- trigonal Ni₄MnRe₂As₄TeO₂₆ (space group P3): r2SCAN+U+rVV10 V/N 11.0 Å³/atom
- orthorhombic Ta₅B₆ (space group Cmmm): DFT (r2SCAN) total magnetic moment per atom 0.00 μ_B/atom
- La2NiGeO6 (space group R-3): r2SCAN+U largest atomic magnetic moment 1.69 μB, saturation magnetisation μ_0M_s 0.00 T, magnetic energy difference ΔE = E_other − E_FM (lowest-energy other order) -9 meV per magnetic atom
- Ac2BeO4 (space group P21/c): derived from HSE06, and from the study of self-trapping (r2SCAN, with the carrier's self-interaction removed), with any spin-orbit correction calculated conduction band minimum relative to the small hole polaron level, with any spin-orbit correction to E_g 3.58 eV
- CuCd2ZnS4 (space group I-42m): r2SCANh V/N 21.8 Å³/atom
- monoclinic Pt₂AlGe (space group P2₁/c): DFT (r2SCAN) V/N 16.0 Å³/atom
- cubic Ba₂HfTiO₆ (space group Fm3̄m): r2SCANh total magnetic moment per atom 0.00 μ_B/atom
- trigonal indium tellurate (space group P321): hybrid DFT (HSE06) calculated electronic band gap 3.16 eV
- FeGaB (space group Cmcm): DFT (r2SCAN) formation energy 0.00 eV/atom
- rhombohedral Ba₂SrLa₅Ir₂Ga₁₀ (space group R3̄m): r2SCAN+rVV10 calculated density 6.38 g cm⁻³, ΔE vs. competing phases 44 meV per atom, cohesive energy (E_coh) 4.34 eV/atom, DOS(E_F) 0.55 per eV per atom
- Y5ZrGe3Se3 (space group Cm), (10-1) surface: DFT (r2SCAN) (remark: on the second side of (10−1), next to Ge and Zr) E_a(H₂(g) dissociative adsorption, r2SCAN) 0.1 eV, DFT-r2SCAN reaction barrier for H₂ dissociation from the adsorbed molecular precursor 0.43 eV, H₂ dissociation TS energy (r2SCAN) 0.10 eV, dissociative chemisorption energy of H₂ with fragments on neighbouring sites at the r²SCAN level 0.08 eV
- (100)-oriented tetragonal Rh₃Ga₄ surface (space group P4/mmm), another cut: r2SCAN+rVV10 specific surface energy 1.54 J m-2